First-principles data

Within r2SCAN, the (11-20) surface plane of Al2Ag2Co (space group R3m, no. 160) (5.6 Å thin film) is found to have a DOS within ~0.2 eV of EF of 0.337 states/eV per atom, a near-EF spin polarization of -12.89 % and a largest on-site spin moment of 1.936 Bohr magnetons.